Simulation summary

NaAgXeO$_{2}$ in P$\bar{1}$ | r²SCAN | ΔE$_{f}$: -0.6 eV atom⁻¹